Simulation summary

* an O vacancy with added F near the interface of orthorhombic HfO2(100) on amorphous SiO2, 0.3 Å into the orthorhombic HfO2 from interface 1: DFT-HSE06 (remark: one site in one model; shallow levels aren't counted) stable charge across the gap of orthorhombic HfO2 1 e